Simulation summary

Crystal & Space group & System & Method & Remark & Result \\
\hline
CuO (copper monoxide) & P4$_2$/mmc & +4.5% shear strain between [001] and [100] & r²SCAN & - & ⟨d$_{NN}$⟩ 1.934 angstrom; shortest O nearest-neighbour distance 1.933 angstrom; longest O–neighbour distance in the first coordination sphere 1.942 angstrom \\
H6 Na1 Ru1 Sc1 & F$\bar{4}$3m & on the lattice of NaLaRuH6 & GGA-PBEsol & - & ⟨d$_{NN}$⟩ 1.898 angstrom; ⟨d⟩ from the Sc site to its 12 NNs 2.553 angstrom \\
Ag2 Cu4 Pt1 & Imm2 & +3.6% uniaxial strain along [100], other dimensions held & r²SCAN & - & ⟨d$_{NN}$⟩ 2.591 angstrom; shortest Ag nearest-neighbour distance 2.658 angstrom; longest Ag–neighbour distance in the first coordination sphere 2.916 angstrom \\
Pd2 Rh5 Zn1 & I4/mmm & on the lattice of Pt5Pd2Zn & r²SCAN & - & ⟨d$_{NN}$⟩ 2.736 angstrom; ⟨d⟩ from the Rh site to its 12 NNs 2.760 angstrom \\
Al2 In3 P1 Sb4 & Cm & +1.5% shear strain between [010] and [001] & HSE & - & ⟨d$_{NN}$⟩ 2.615 angstrom; shortest P nearest-neighbour distance 2.391 angstrom; longest P–neighbour distance in the first coordination sphere 2.595 angstrom \\
Hf3 S2 Se2 Te2 & P3m1 & +3.6% shear strain between [1-100] and [0001] & r2SCAN+D3(BJ) & - & ⟨d$_{NN}$⟩ 2.652 angstrom; shortest Hf nearest-neighbour distance 2.529 angstrom; longest Hf–neighbour distance in the first coordination sphere 2.870 angstrom \\
Hg5ZnSTe5 & P3m1 & on the lattice of Cd5ZnSTe5 & r²SCAN & - & ⟨d$_{NN}$⟩ 2.720 angstrom; ⟨d⟩ from the Hg site to its 4 NNs 2.778 angstrom \\
Np1 O5 S1 & - & 2D slab & GGA-PBEsol & - & ⟨d$_{NN}$⟩ 1.637 angstrom; separation of the outermost nuclei along the surface normal 3.257 angstrom; cell parameter a 4.272 angstrom; unit-cell edge length b 9.364 angstrom; ⟨d⟩ from the S site to its 3 NNs 1.553 angstrom \\
BaAu2HfSe4 & I222 & on the lattice of BaAg2HfSe4 & GGA-PBEsol & - & ⟨d$_{NN}$⟩ 2.599 angstrom; ⟨d⟩ from the Au site to its 5 NNs 2.739 angstrom \\
Al1 Sc3 & P4/mmm & on the lattice of Pu3Al & GGA-PBEsol & - & ⟨d$_{NN}$⟩ 2.955 angstrom; average first-shell bond length around the Sc site 2.955 angstrom \\
C4 N1 V5 & R$\bar{3}$m & on the lattice of Nb5C4N & r²SCAN & doubtful & ⟨d$_{NN}$⟩ 2.224 angstrom; ⟨d⟩ from the V site to its 6 NNs 2.235 angstrom \\
Ta2MoS5Se & Cm & +1.5% shear strain between [100] and [010] & r2SCAN+D3(BJ) & - & ⟨d$_{NN}$⟩ 2.441 angstrom; shortest Ta nearest-neighbour distance 2.440 angstrom; longest Ta–neighbour distance in the first coordination sphere 2.592 angstrom \\
Ag2 Al5 Cu3 & Cm & -2.4% biaxial strain in the (100) plane, other dimensions held & r²SCAN & - & ⟨d$_{NN}$⟩ 2.455 angstrom; shortest Al nearest-neighbour distance 2.372 angstrom; longest Al–neighbour distance in the first coordination sphere 3.237 angstrom \\
Ba1 O5 Sr1 Y2 & P$\bar{1}$ & +1.5% biaxial strain in the (001) plane, other dimensions held & r²SCAN & - & ⟨d$_{NN}$⟩ 2.339 angstrom; shortest Y nearest-neighbour distance 2.222 angstrom; longest Y–neighbour distance in the first coordination sphere 2.476 angstrom \\
Y3LuSc2O9 & P3m1 & on the lattice of La3LuSc2O9 & HSE & - & ⟨d$_{NN}$⟩ 2.265 angstrom; ⟨d⟩ from the Y site to its 7 NNs 2.430 angstrom \\
C$_2$H$_6$Br$_5$SeTa & Cmc2$_1$ & on the lattice of C2H6Cl5SeTa & r2SCAN+D3(BJ) & - & ⟨d$_{NN}$⟩ 1.689 angstrom; average first-shell bond length around the Br site 2.454 angstrom \\
C4H5N3O2 & P1 & +2% uniaxial strain along [010], other dimensions held & HSE06+D3 & - & ⟨d$_{NN}$⟩ 1.169 angstrom; shortest C nearest-neighbour distance 1.079 angstrom; longest C–neighbour distance in the first coordination sphere 1.413 angstrom \\
Ag1 Bi1 Cu1 F8 & Cm & -2.25% uniaxial strain along [100], other dimensions held & r²SCAN & - & ⟨d$_{NN}$⟩ 1.952 angstrom; shortest F nearest-neighbour distance 1.846 angstrom; longest F–neighbour distance in the first coordination sphere 2.284 angstrom \\
Co2 Ni1 Si5 Ti1 & P3m1 & +1.6% uniaxial strain along [11-20], other dimensions held & r²SCAN & - & ⟨d$_{NN}$⟩ 2.316 angstrom; shortest Ni nearest-neighbour distance 2.329 angstrom; longest Ni–neighbour distance in the first coordination sphere 2.501 angstrom \\
corundum-type divanadium trioxide & R$\bar{3}$c & +2.25% shear strain between [0001] and [11-20] & r²SCAN & - & ⟨d$_{NN}$⟩ 1.971 angstrom; shortest V nearest-neighbour distance 1.969 angstrom; longest V–neighbour distance in the first coordination sphere 2.095 angstrom \\
C3 S2 Ti6 & C2/m & +2% biaxial strain in the (100) plane, other dimensions held & r²SCAN & - & ⟨d$_{NN}$⟩ 2.181 angstrom; shortest C nearest-neighbour distance 2.088 angstrom; longest C–neighbour distance in the first coordination sphere 2.192 angstrom \\
W2Se3I2Br2 & P1 & - & r2SCAN+rVV10 & doubtful: the cells may differ in a second way, such as a distortion that only some of them made, so their differences needn't come from the stated change & ⟨d$_{NN}$⟩ 2.530 angstrom; ⟨d⟩ from the Se site to its 2 NNs 2.460 angstrom \\
MgZnGa2Al2O8 & Imm2 & -1.5% biaxial strain in the (001) plane, other dimensions held & HSE & - & ⟨d$_{NN}$⟩ 1.918 angstrom; shortest Mg nearest-neighbour distance 1.928 angstrom; longest Mg–neighbour distance in the first coordination sphere 1.942 angstrom \\
SnGeS3 & - & sheet, +1% biaxial strain in its plane & r²SCAN & - & ⟨d$_{NN}$⟩ 2.291 angstrom; separation of the outermost nuclei along the surface normal 7.128 angstrom; shortest S nearest-neighbour distance 2.199 angstrom; longest S–neighbour distance in the first coordination sphere 2.239 angstrom \\
Fe1 Mg1 Pd6 & P4/mmm & +2% biaxial strain in the (001) plane, other dimensions held & GGA-PBEsol & - & ⟨d$_{NN}$⟩ 2.725 angstrom; shortest Pd nearest-neighbour distance 2.704 angstrom; longest Pd–neighbour distance in the first coordination sphere 2.811 angstrom \\
Cd1 Pb1 Rb2 Te4 & I$\bar{4}$2m & on the lattice of Rb2CdGeTe4 & r²SCAN & - & ⟨d$_{NN}$⟩ 3.073 angstrom; ⟨d⟩ from the Pb site to its 4 NNs 2.872 angstrom \\
Cu1 Mg2 & Fm$\bar{3}$m & on the lattice of Mg2Ni & r²SCAN & - & ⟨d$_{NN}$⟩ 2.635 angstrom; ⟨d⟩ from the Cu site to its 8 NNs 2.635 angstrom \\
Ca2 Cd1 O3 & Immm & on the lattice of Ca2MgO3 & r²SCAN & - & ⟨d$_{NN}$⟩ 2.295 angstrom; ⟨d⟩ from the Cd site to its 6 NNs 2.320 angstrom \\
anti-ThCr2Si2-type Gd$_2$BiO$_2$ & - & +4.5% shear strain between [001] and [100] & GGA-PBEsol & - & ⟨d$_{NN}$⟩ 2.482 angstrom; shortest Gd nearest-neighbour distance 2.239 angstrom; longest Gd–neighbour distance in the first coordination sphere 2.245 angstrom \\
Au2 Cu1 La2 Pt3 & Cm & +2.4% biaxial strain in the (001) plane, other dimensions held & r²SCAN & - & ⟨d$_{NN}$⟩ 2.731 angstrom; shortest Pt nearest-neighbour distance 2.522 angstrom; longest Pt–neighbour distance in the first coordination sphere 3.253 angstrom \\
Bi1 O5 Tl2 & C2/c & -2.25% uniaxial strain along [100], other dimensions held & r²SCAN & - & ⟨d$_{NN}$⟩ 2.175 angstrom; shortest O nearest-neighbour distance 2.143 angstrom; longest O–neighbour distance in the first coordination sphere 2.538 angstrom \\
Pb1 S3 Sn2 & P$\bar{3}$m1 & -2.25% uniaxial strain along [1-100], other dimensions held & r²SCAN & - & ⟨d$_{NN}$⟩ 2.876 angstrom; shortest S nearest-neighbour distance 2.862 angstrom; longest S–neighbour distance in the first coordination sphere 2.969 angstrom \\